Within DFT (r2SCAN), the (11-20) BaZn2Al surface [R-3m, #166] (4.4 Å film) is found to have a surface energy of 0.71 J/m2.

Within DFT-PBEsol, Ge3Si11 [Cm] is found to have a calculated widest gap near the Fermi level of 0.443 eV and a calculated gap between filled and empty levels of 0.443 eV.

the (11-20) GaAl5 surface [P-6m2, #187] (8.5 Å film) was studied in HISS+SOC (remark: doubtful), where its density of states within about 0.2 eV of the Fermi level equals 0.281 states/eV per atom.

Ga substituting for Si (next to 4 Mn and 1 Si) in MnFeSi4 [P4/mmm] (1 in 36) was studied in r2SCAN+rVV10, where its density of states within about 0.4 eV of the Fermi level equals 0.311 states/eV per atom, its spin polarisation near the Fermi level equals -3.73 %, its net spin moment of the cell equals 8.491 μB and its largest spin moment on one atom equals 1.229 μB.

the (11-20) ZrTi2VN4 surface [R-3m, #166] (7.5 Å film) was studied in HISS, where its density of states within about 0.2 eV of the Fermi level equals 0.288 states/eV per atom.

Within MACE-MPA-0+D3(BJ) (machine-learned potential), a neutral P vacancy defect (Vac_{P}) (site 2 of 2) in Al7P2As3Sb2 [R3m, #160] (56-atom cell, from the pure elements) is found to have a formation energy of 2.71 eV.

Within r2SCAN+SOC, a substitutional Al impurity at the Sn site (Al_{Sn}) in Au7AgIn2Sn2 [C2/m, #12] (1 in 4) (remark: doubtful: it includes the strain energy of another functional's geometry) is found to have a substitution energy of 0.14 eV.

A 2D sheet of GeSeTe [P21/m, #11] (2 layers) was studied in rVV10, where its work function equals 4.81 eV.